First-principles data

compound; space group; method; ⟨d_NN⟩ (Br site, 2-fold coordination) [angstrom]
Se2Br; C2/m, #12; r2SCAN+D3(BJ); 2.726
AgAl2O3Br; Cm, #8; DFT (r2SCAN); 2.555